Computed values

At the r²SCAN+rVV10 level, the reaction [C2H5O]* + Hf(NMe2)4 → NMe2* + [C2H5O]Hf(NMe2)3 (Hf(NMe2)4 = tetrakis(dimethylamido)hafnium) at a full inhibitor layer of ethanol (bound by EtOH → C2H5O* + ½ H2; 6.7 per nm²) on clean (110) facet of W (simulation cell cross-section 1.48 nm²) (remark: an inhibitor lifts off the surface, over an unknown barrier; an unconfirmed saddle) shows a qB(reacting W, TS) from Bader charge analysis of 0.27 e, a qB(reacting O, TS) from Bader charge analysis of -1.23 e, a qB(reacting Hf, TS) from Bader charge analysis of 2.45 e and a qB(reacting N, TS) from Bader charge analysis of -1.18 e.